fluorite-type plumbous fluoride | HSE06 | calculated Eg (direct) 5.87 eV; vs experimental value: band gap 5.0 eV (cubic)
CaTiSiO5 (calcium titanosilicate) in C2/c | HSE06+D3 | calculated Eg (direct) 4.90 eV